Simulation summary

a-InGaZnO (In:Ga:Zn = 1:1:4), Zn atom (bonded to 4 O; 2.87 Å from the defect) at interstitial H (charge -1; as a hydroxyl; nearest metals Zn at 2.2 Å, Zn at 2.3 Å, In at 2.5 Å, Zn at 2.7 Å and Zn at 2.9 Å) by r²SCAN (remark: such values missed their lab check; a learned potential made the glass; metals trap two of the electrons, and in HSE06 such forms are almost never as stable as charge +1; includes a lasting rearrangement of the glass) -> ⁶⁷Zn quadrupolar coupling constant C_Q 37.6 MHz, η (EFG) 0.12